Calculated properties

Crystal	Space group	Case	Theory	Density of states within about 0.4 eV of the Fermi level [states/eV per atom]
Sc8ZrN6	R-3	at 4.5 GPa	DFT (PBEsol)	0.348
RuO3	R-3c	-	MS-B86bl	0.708